Calculated properties

Compound	Symmetry	Theory	Remark	Total magnetic moment per atom [μB/atom]
BaNiSiP₂	I4̄m2	DFT (r2SCAN)	-	0.00
IrB	P6₃/mmc	DFT (r2SCAN)	-	0.00
Cs₄Fe₃I₅O₂₄	P2/m	r²SCAN+U	the magnetic order is undecided	0.13
Na2PdC2	Immm	DFT (r2SCAN)	-	0.00
Sc2Zr5O13	Cm	DFT (PBE)	-	0.00
SrMnP₂	Amm2	DFT (r2SCAN)	-	0.00
SmCuP₂	I4/mmm	DFT (PBE)	4f moments left out	0.00
SmMg₃Rh₂Hg₂	P4/mmm	DFT (r2SCAN)	4f moments left out	0.00
LiCoCuSi	F4̄3m	DFT (r2SCAN)	-	0.00
BeFe₂O₄	Pnma	DFT (r2SCAN)	-	0.00
CsTlCdCl₄	P2₁/m	r²SCAN+rVV10	-	0.00
LaTiTaO₆	P312	DFT (PBE)	-	0.00
Ba₂CaBr₆	I4/m	r²SCAN+rVV10	-	0.00
Ta2Nb3Si3B	Cmcm	DFT (PBE)	-	0.00
Ta2WGeC	Cmcm	DFT (r2SCAN)	-	0.00
Li₅Sn	P6/mmm	DFT (r2SCAN)	-	0.00
Ba₂ScUO₆	Fm3̄m	DFT (PBE)	-	0.10
CsPt₂O₃	P3̄m1	r²SCAN+rVV10	-	0.00
CsAlAs₂S₅	C222₁	r²SCAN+rVV10	-	0.00
Rb₂K₂V₂O₇	C2/m	DFT (r2SCAN)	-	0.00
GaAlTe₃	Pcca	r²SCAN+rVV10	-	0.00
Ra2BaBr6	I4/mmm	r²SCAN+rVV10	-	0.00
CaMoF₆	Fm3̄m	hybrid DFT (HSE06)	-	0.00
TiI₃Br	Pc	r²SCAN+D4	-	0.00